Crystal, Symmetry, System, Method, Remark, Energy of the lowest plasmon for the best-conducting or the mean polarisation [eV]
MnCoGa, P3m1, -, "r2SCAN, for the best-conducting or the mean polarisation", above a zero of ε1 at 0.44 eV that is too damped to count, 16.36
MoFeSi, Pnma, -, "r2SCAN, for the best-conducting or the mean polarisation", above a zero of ε1 at 1.34 eV that is too damped to count, 22.09
LiTm₂Rh₃, P3̄m1, -, "r2SCAN, for the best-conducting or the mean polarisation", above a zero of ε1 at 0.68 eV that is too damped to count, 11.58
VNi₂P₃, Pnma, -, "r2SCAN, for the best-conducting or the mean polarisation", above a zero of ε1 at 0.59 eV that is too damped to count, 21.37
ScMg₃Pt₄, Pmma, -, "r2SCAN, for the best-conducting or the mean polarisation", above a zero of ε1 at 4.25 eV that is too damped to count, 13.84
La₄Bi₃Se, P2/c, -, "r2SCAN, for the best-conducting or the mean polarisation", -, 0.84
Sc₄AsSe₂, Cmcm, -, "r2SCAN, for the best-conducting or the mean polarisation", above a zero of ε1 at 0.52 eV that is too damped to count, 17.41
chromium aluminum carbide MAX phase, -, -, "r2SCAN, for the best-conducting or the mean polarisation", above a zero of ε1 at 1.01 eV that is too damped to count, 14.41
Hf₃InN, Pm3̄m, -, "r2SCAN, for the best-conducting or the mean polarisation", above a zero of ε1 at 1.37 eV that is too damped to count, 9.87
titanium(III) oxyfluoride, Pmmn, -, "r2SCAN, for the best-conducting or the mean polarisation", -, 2.71
NbZn₂Ga, P4/mmm, -, "r2SCAN+rVV10, for the best-conducting or the mean polarisation", above a zero of ε1 at 1.18 eV that is too damped to count, 15.80
TiTeS, P3m1, -, "r2SCAN+rVV10, for the best-conducting or the mean polarisation", above a zero of ε1 at 0.31 eV that is too damped to count, 5.85
Ba₅Al₉, R3̄m, -, "r2SCAN, for the best-conducting or the mean polarisation", above a zero of ε1 at 1.17 eV that is too damped to count, 10.73
Ba4Sn9Bi3, P63/mmc, -, "r2SCAN+rVV10, for the best-conducting or the mean polarisation", -, 11.40
ThCo₂Ga₃, P6/mmm, -, "r2SCAN, for the best-conducting or the mean polarisation", above a zero of ε1 at 1.37 eV that is too damped to count, 15.07
Ta₄GeC₂, Cmcm, -, "r2SCAN, for the best-conducting or the mean polarisation", above a zero of ε1 at 0.35 eV that is too damped to count, 22.02
Y₄Bi₃Te, I4/mmm, "wavelength: 555, thickness: 200", "PBEsol, for the best-conducting or the mean polarisation", above a zero of ε1 at 0.79 eV that is too damped to count, 14.64
HfTa₂C, Cmmm, -, "r2SCAN, for the best-conducting or the mean polarisation", above a zero of ε1 at 1.74 eV that is too damped to count, 20.26
D019 Ti₃Ga, -, -, "r2SCAN, for the best-conducting or the mean polarisation", above a zero of ε1 at 0.38 eV that is too damped to count, 16.19
ordered Sc₄.₅Al₁.₅N, P3̄m1, -, "r2SCAN, for the best-conducting or the mean polarisation", above a zero of ε1 at 0.82 eV that is too damped to count, 13.64
Bi₂In₂Se₅, P3̄m1, -, "r2SCAN+rVV10, for the best-conducting or the mean polarisation", above a zero of ε1 at 0.19 eV that is too damped to count, 15.47
Ti₄Pd₁₅Au, P4/mmm, -, "r2SCAN, for the best-conducting or the mean polarisation", above a zero of ε1 at 0.57 eV that is too damped to count, 8.97
In₄S, I4/m, "wavelength: 193, thickness: 10", "r2SCAN+rVV10, for the best-conducting or the mean polarisation", -, 12.31
NaBa₂O, Cmme, -, "r2SCAN+rVV10, for the best-conducting or the mean polarisation", -, 3.09
LiLa3Al2, P-3m1, -, "r2SCAN, for the best-conducting or the mean polarisation", above a zero of ε1 at 0.38 eV that is too damped to count, 5.17
Mn5GeB2, I4/mcm, -, "r2SCAN, for the best-conducting or the mean polarisation", above a zero of ε1 at 0.92 eV that is too damped to count, 22.79
TmTl₇, Fm3̄m, -, "r2SCAN, for the best-conducting or the mean polarisation", -, 10.47
rock-salt yttrium monotelluride, Fm3̄m, "wavelength: 800, thickness: 10", "PBEsol, for the best-conducting or the mean polarisation", above a zero of ε1 at 2.12 eV that is too damped to count, 13.14
ordered PtIn₀.₅Ga₀.₅, Pmmn, "wavelength: 920, thickness: 10", "r2SCAN, for the best-conducting or the mean polarisation", above a zero of ε1 at 9.46 eV that is too damped to count, 13.17
L21 ScCu₂In, -, -, "r2SCAN+rVV10, for the best-conducting or the mean polarisation", above a zero of ε1 at 1.02 eV that is too damped to count, 13.23
Heusler Ni₂MnGe, -, -, "r2SCAN, for the best-conducting or the mean polarisation", above a zero of ε1 at 1.65 eV that is too damped to count, 16.29
Sc₅SbSe₄, Immm, "wavelength: 555, thickness: 200", "PBEsol, for the best-conducting or the mean polarisation", above a zero of ε1 at 1.63 eV that is too damped to count, 17.34